Simulation summary

adsorbate-free wurtzite-structure ZnO(10-10), ordered monolayer of the thiol C6H6S (R-SH → RS* + H*, R = phenyl, H* on a surface anion), 2.39 molecules per nm², 2 per cell by r2SCAN+rVV10 on rev-vdW-DF2 geometries (remark: this kind of calculation missed its lab check; such changes were mostly too negative) => change in work function on coating (the step in the vacuum level, with no band bending) -0.36 eV
bare GaN(10-10), ordered monolayer of the carboxylic acid C7HF5O2 (R-COOH → RCOO* + H*, R = pentafluorophenyl, H* on a surface anion), 3.04 molecules per nm², 1 per cell by optB88-vdW on rev-vdW-DF2 geometries (remark: this kind of calculation missed its lab check; such changes were mostly too negative) => change in work function on coating (the step in the vacuum level, with no band bending) -0.36 eV